Computed values

formula & symmetry & case & theory & remark & result \\
\hline
Ga5N4P & R3m & neutral interstitial Ga, 30-atom supercell & DFT-PBEsol & - & density of electronic states g(E) within roughly 0.4 eV on either side of the Fermi level 0.119 states/eV per atom \\
Ta-Rh-Ni-Zn compound TaRhNiZn & I-4m2 & Nb replacing Ta, 1/8 substitution & DFT-HSE06 & - & substitution energy 0.2 eV \\
TaNbP2 & Pc & - & DFT (LDA) & doubtful: it includes the strain energy of another functional's geometry & formation energy from the elements -1.1 eV per atom \\
Mo-Ir compound MoIr & P4/mmm & (101) surface, 8.9 Å slab & DFT-HSE06 & - & WF 5.1 eV \\